NH2/NH-terminated amorphous Si3N4 (4.3 NH2/nm², 4.3 NH/nm²), (ethylcyclopentadienyl)(pyrrolyl)ruthenium adsorbed on a full inhibitor layer of acetic acid (bound by AcOH + NH2* → C2H3O2* + NH3; 4.3 per nm²), 1.16 nm² supercell, gas pressure 10 Pa by transition-state theory on optB88-vdW//r²SCAN+rVV10 (remark: not checked against measurements; one patch of a glass that a learned potential made; the slab has a lower form; with estimated vibrations) → log10 of the equilibrium fractional coverage by the intact molecule, ignoring reactions (250 °C) -4.8
amorphous SiO2 with 4.1 OH/nm², tricarbonyl(trimethylenemethane)ruthenium adsorbed on a full inhibitor layer of 1,2,4-triazole (bound by triazole + OH* → C2H2N3* + H2O; 3.4 per nm²), less one molecule per cell,, 1.45 nm² supercell, gas pressure 10 Pa by transition-state theory on r²SCAN+rVV10 (remark: not checked against measurements; one patch of a glass that a learned potential made; the slab has a lower form; with estimated vibrations) → log10 of the equilibrium fractional coverage by the intact molecule, ignoring reactions (250 °C) -8.1
clean ruthenium (0001) surface, dicarbonyl(cyclopentadienyl)cobalt adsorbed on a full inhibitor layer of acetylacetone (enol) (bound by Hacac → C5H7O2* + ½ H2; 2.5 per nm²), less one molecule per cell,, 1.57 nm² supercell, gas pressure 10 Pa by transition-state theory on r²SCAN+rVV10 (remark: not checked against measurements; with estimated vibrations) → log10 of the equilibrium fractional coverage by the intact molecule, ignoring reactions (250 °C) -5.9